DFT results

At the transition-state theory on rev-vdW-DF2 with r²SCAN+rVV10's prefactor level, a single Cr adatom on Si(100)-(2×1), with one Cl on each dimer atom (remark: the same calculation in r2SCAN+rVV10 missed its lab check on barriers; the adatom is metastable, as it's lower once it enters or rearranges the surface; only a scale, as the barrier is under 3 kT) shows a Γ_hop per path in the easiest direction at 400 °C of 6.4e+10 s⁻¹.

At the transition-state theory on rev-vdW-DF2 with r²SCAN+rVV10's prefactor level, a single Fe adatom on 1L h-BN (remark: the same calculation in r2SCAN+rVV10 missed its lab check on barriers; a closer site of lower spin may have been missed; only a scale, as the barrier is under 3 kT) shows a Γ_hop per path in the easiest direction at 25 °C of 4.8e+11 s⁻¹, a Γ_hop per path in the easiest direction at 100 °C of 6.1e+11 s⁻¹, a Γ_hop per path in the easiest direction at 250 °C of 8e+11 s⁻¹ and a Γ_hop per path in the easiest direction at 400 °C of 9.2e+11 s⁻¹.